First-principles data

With r2SCAN meta-GGA, we obtain for amorphous Zr59Ti16B25 (remark: a learned potential made the glass; this method failed its lab check) a total thermal conductivity at 300 K of 4.49 W/(m K), an electronic thermal conductivity at 300 K of 3.94 W/(m K) and a vibrational thermal conductivity at 300 K of 0.55 W/(m K).